Computed values

Formula, Space group, Functional, Remark, Formation energy [eV/atom]
Hf2ZrWC4, "C2/m, no. 12", vdW-DF-C09, doubtful: it includes the strain energy of another functional's geometry, -0.81